Computed values

| Crystal | Method | Remark | Result |
|---|---|---|---|
| Fe/1T-PtS₂ monolayer with one upper-face S monovacancy (one Fe atom, no substrate) | rev-vdW-DF2 on r2SCAN+rVV10 geometries | the same calculation in r2SCAN+rVV10 missed its lab check; a lower state that displaces an atom of the sheet isn't counted | depth of the deepest binding site below the free-atom energy (positive if bound) 4.03 eV; energy change from an adatom on the pristine sheet to the most stable site -1.73 eV |
| the gas-phase reaction SnMe3Et → SnHMe3 + C2H4 | CCSD(T)//PBE0-D3(BJ) | not checked against measurements | enthalpy of reaction at 298 K 105.6 kJ/mol |